{"compound": "In_Mo defect in a free-standing 2H-MoSe₂ monolayer", "method": "rev-vdW-DF2", "remark": "a lower bound, as the guest's own compounds aren't counted; not checked against measurements", "neutral defect formation energy under Mo-rich conditions, with μ_In referenced to solid In [eV]": 4.38, "neutral defect formation energy under Se-rich conditions, with μ_In referenced to solid In [eV]": 2.53}
{"compound": "hafnium adatom on a free-standing trigonal-prismatic (2H) WSe₂ monolayer", "method": "rev-vdW-DF2", "remark": "the same atoms are lower as another defect; not checked against measurements", "E_f (q = 0) vs. hcp Hf [eV]": 4.85}